{"formula": "SnSiGe2O8", "sg": "#12", "case": "33% unlike-species pairs, C2/m ordering", "xc": "LDA", "remark": "doubtful: it includes the strain energy of another functional's geometry", "total energy with respect to the P-1-ordered phase [meV per atom]": 28.92}